First-principles data

r²SCAN+rVV10 run on In4AlN3P2 (R3m) finished: enthalpy of formation = -0.20 eV atom⁻¹
DFT (PBEsol) run on Tl2InTiCl6 (R-3), bromine replacing chlorine, 1 out of 18 finished: DOS near EF (about ±0.4 eV) = 0.408 states/eV per atom, spin polarisation of the electronic states near the Fermi level = 95.39 %, net spin magnetisation per cell = 3 μB, maximum local spin moment = 0.845 μB
HSE06 hybrid DFT run on InGa6As7 (R3) finished: calculated max. energy gap near EF = 1.167 eV, calculated occupied-unoccupied gap = 1.167 eV
HSE06 hybrid DFT run on Y3ZnN (Cmcm), (1 0 0) facet, d_slab = 7.0 Å finished: DOS near EF (about ±0.4 eV) = 0.394 states/eV per atom
HSE06 hybrid DFT run on ScTi2Ru3 (P4/mmm), (1 1 0) facet, d_slab = 8.7 Å finished: WF = 4.34 eV
WC run on RuPt (P4/nmm), (1 1 0) facet, d_slab = 3.8 Å finished: DOS near EF (about ±0.2 eV) = 1.507 states/eV per atom
DFT (PBEsol) run on TaTi2SiC4 (P3m1), (11-20) facet, d_slab = 6.5 Å finished: WF = 3.68 eV
DD-r²SCANH run on scheelite-type BaWO4 (I41/a), Cs substituting for Ba, 1 in 4 finished: calculated max. energy gap near EF = 5.008 eV, calculated occupied-unoccupied gap = 1.656 eV, net spin magnetisation per cell = 1 μB, maximum local spin moment = 0.465 μB